ωB97M-V//r2SCAN+rVV10 predicts that the reaction O-H* + Mo(MeCp)(CO)2(NO) → O-Mo(CO)2(NO)* + MeCpH (Mo(MeCp)(CO)2(NO) = dicarbonyl(methylcyclopentadienyl)(nitrosyl)molybdenum) at a full inhibitor layer of aniline (bound by aniline + OH* → C6H6N* + H2O; 4.5 per nm²) on amorphous Al$_2$O$_3$ surface bearing 7.2 OH groups per nm² (1.11 nm² of surface per supercell) (remark: not checked against measurements; from a constrained structure, not a true saddle; one patch of a glass that a learned potential made; the slab has a lower form) has a transition-state energy (relative to the separated reactants) of 6.83 eV, an activation barrier (from the adsorbed state) of 7.50 eV and a shift of the transition-state energy by the inhibitor (inhibited less uninhibited surface, each at its best site) of 6.21 eV.
LAK on r2SCAN geometries gives an O atom (bonded to 3 In and 1 Ga at 1.92 to 2.43 Å) in amorphous indium gallium zinc oxide with an atomic ratio of In:Ga:Zn = 10:1:1 (undefected host, quenched structure no. 2) (remark: such values missed their lab check; a learned potential made the glass) a quadrupole coupling C_Q of ¹⁷O of 2.15 MHz.
DD-PBE0 on HSE06 geometries gives Nb on Si's site in α-quartz SiO2 in P3221 (charge -1, spin 1, about C2 symmetry, nucleus: O with 2 Si at 1.60 to 1.63 Å, 3.52 Å from the atom with the most spin, mean of 2 alike) an isotropic ¹⁷O hyperfine coupling a of -2.02 MHz, an axial ¹⁷O hyperfine coupling b (A∥ = a + 2b) of -0.33 MHz, a quadrupole coupling eQVzz/h of ¹⁷O of -5.41 MHz and a net spin on the atom (in its Voronoi cell) of 0.009 electrons.
r2SCAN+rVV10 + harmonic transition-state theory on rescaled r2SCAN geometries and vibrations gives migration of the H interstitial in nickel monosilicide (NiSi) in Pnma (over-barrier hopping only, along [010], where transport is fastest, 1 bar H$_2$ atmosphere, treated as an ideal dilute solution without compound formation) (remark: not checked against measurements) a log10 of the permeability in atoms/(m s) (100 °C) of 1.5, a log10 of the permeability in atoms/(m s) (400 °C) of 9.4 and a log10 of the permeability in atoms/(m s) (800 °C) of 13.1.
HSE06-D3(BJ)//r2SCAN+rVV10 predicts that the reaction SiH2Cl* → SiH2* + Cl* (decomposition of an adsorbed fragment; the group's Cl moves to a surface Si atom that is three or more bonds from its site, and its Si atom bonds to a surface Si atom that is two bonds from its site) at the two atoms of one dimer (Si-SiH2Cl and Ge-Cl) on (001)-(2×1) surface of Si, clean away from the reaction site (slab model with a 2.36 nm² lateral cell) (remark: r2SCAN+rVV10 missed its lab check on barriers; a lower path may exist; a state with two lone dangling bonds may have a lower, spin-polarized form) has an activation barrier of 0.64 eV and a reverse barrier of 1.18 eV.
PBE0-D3(BJ)/SMD//B3LYP-D4 predicts that the aqueous oxidation of the Si-H bond of Si(GeH3)(SiH3)2-H (a cluster model of SiGe) by peracetic acid (3 further explicit waters, etchant at 1 mol/L, one-step oxidation) (remark: this method missed its lab check; the change with temperature is unreliable; B3LYP-D4 and ωB97M-V disagree, so the saddle may be misplaced) has a log10 of the Eyring rate per bond in s⁻¹ (80 °C, 1 mol/L of etchant) of -5.0.
HSE06 hybrid DFT predicts that near-interfacial oxygen vacancy in the Al$_2$O$_3$/Si(001) system (Al$_2$O$_3$/Si(001) interface 1 (upper Si face), 4.3 Å into the a-Al$_2$O$_3$, site coordinated by 3 Al) (remark: one site in one model; one charge is only metastable; includes a wider rearrangement of the stack; not converged with the cell's size; an unsure charge correction; a lower structure may be missing; this method missed its lab check; includes rebonding) has a vertical level above valence band of Si (charge +1 to +2) of 0.00 eV, a relaxation energy after the vertical transition (charge +1 to +2) of 2.05 eV and a mass-weighted displacement ΔQ between the charge states (+2/+1) of 17.6 amu^½ Å.
PBEsol on r2SCAN+rVV10 geometries gives perovskite SrTiO3 with 4 Ca for Sr in 8 formula units (one quasi-random cell, (001) film clamped to the lattice of SrRuO3, space group Pm, pseudocubic axes a ≤ b) (remark: not checked against measurements; for one orientation of the dopants) a mean Born effective charge of Sr along a of 2.66 e, a mean Born effective charge of Sr along b of 2.57 e, a mean Born effective charge of Sr along c of 2.47 e, a mean Born effective charge of Ca along a of 2.47 e, a mean Born effective charge of Ca along b of 2.56 e and a mean Born effective charge of Ca along c of 2.57 e.
ωB97X-D3(BJ) predicts that gaseous NS⁻ (triplet, anion of: nitrogen monosulfide) has a zero-point energy of 0.061 eV and a harmonic wavenumber of 986 cm-1.
HSE06 hybrid DFT predicts that $\mathrm{C_{Mo}}$ in 3R-molybdenum disulphide in R3m has a transition level above valence band (0/-1) of 0.40 eV, a transition level below conduction band (0/-1) of 0.94 eV, a transition level above valence band (-1/-2) of 0.95 eV and a transition level below conduction band (-1/-2) of 0.39 eV.
LAK on r2SCAN geometries predicts that an In atom (bonded to 5 O; 3.13 Å from the defect) at interstitial H (charge +1; as a hydroxyl; nearest metals Zn at 2.4 Å, In at 2.6 Å, Ga at 2.7 Å, In at 3.1 Å and In at 3.1 Å) in amorphous indium gallium zinc oxide with an atomic ratio of In:Ga:Zn = 3:1:1 (remark: such values missed their lab check, which had only other elements; a learned potential made the glass; the sign means little, as η is near 1) has a quadrupole coupling C_Q of ¹¹⁵In of -234 MHz.
PBEsol ΔSCF on r2SCAN+rVV10 geometries predicts that a C atom (in CH3Ga; bonded to 3 H and Ga) of reacted GaMe3 (split into CH3Ga (on Ir) and 2 × CH3 (on Ir)) on bare Ir(111) (coverage 0.98 per nm²) (remark: its lab check passed, but had no case like this; other products may be lower) has a core-level C 1s binding energy (from the Fermi level, calibrated to one measured line) of 283.63 eV.